DFT results

Within r2SCAN+rVV10, the (011̄1) surface of SbSn₃Te₂ [P3̄m1, no. 164] is found to have a surface energy of 0.4 J/m².

Within DFT (r2SCAN), the (101̄0) surface of BO₃Tm [P6̄2c, no. 190] is found to have a surface energy of 1.3 J/m².

BiCuOSe [P4/nmm, no. 129] was studied in DFT (r2SCAN), where its density equals 8.81 g/cm³, its energy above competing phases equals -8 meV/atom and its cohesive energy equals 3.61 eV/atom. Experimentally, it has a density of 8.9 g/cm³ (298 K, theoretical density from cell).

Mg₃NiO₄ [Pm3̄m, no. 221] (temperature: 300) was studied in Boltzmann equation in PET-OMat, on a structure that the potential relaxed and DFT didn't (remark: without scattering by spins), where its mean lattice thermal conductivity at 300 K by the Boltzmann equation in a learned potential equals 26.80 W/(m K), its lattice thermal conductivity in its best direction at 300 K by the Boltzmann equation in a learned potential equals 26.80 W/(m K), its lattice thermal conductivity in its worst direction at 300 K by the Boltzmann equation in a learned potential equals 26.80 W/(m K), its ratio of the best direction's lattice thermal conductivity to the worst's at 300 K by the Boltzmann equation in a learned potential equals 1.00, its mean lattice thermal conductivity with one isotope of each element at 300 K by the Boltzmann equation in a learned potential equals 28.01 W/(m K) and its lattice thermal conductivity along a at 300 K by the Boltzmann equation in a learned potential equals 26.80 W/(m K).

Within DFT (r2SCAN), HfTi₄W₃ [R3̄m, no. 166] is found to have a density of 11.27 g/cm³, a cohesive energy of 6.09 eV/atom and a states at Fermi level of 1.219 per eV per atom.

Within r2SCAN+U, CoAuO2 [R-3m] is found to have a calculated band gap of 0.7 eV.

O₂Si [C2/m, no. 12] was studied in hybrid DFT (HSE06), where its calculated band gap equals 7.3 eV. Experiment gives O2Si (amorphous, fused silica) a band gap of 9.0 eV (298 K).

Within r2SCAN+rVV10, CdIInTe [R3m, no. 160] is found to have a density of 5.29 g/cm³, an energy above competing phases of 99 meV/atom and a cohesive energy of 2.39 eV/atom.

Within r2SCAN+rVV10, YZr4N4 [I4/m] is found to have a shear modulus of 129 GPa and a Young's modulus of 320 GPa.

BaGa₂Si₄ [Cmcm, no. 63] (spin-restricted) was studied in DFT (r2SCAN), where its volume equals 21 Å³ per atom.

Na₂S₄ScY [R3̄m, no. 166] was studied in Meep, on r2SCAN with the gap of HSE06, where its wire grid's extinction ratio at 193 nm equals 45.1 dB and its wire grid's transmittance at 193 nm equals 28 %.

Within HSE06, on the structure from r2SCAN+rVV10, of the electrons alone, at long wavelengths, O₄SeTi [P2₁/c, no. 14] is found to have a birefringence in HSE06 of 0.115 and a refractive index in HSE06 of 1.963.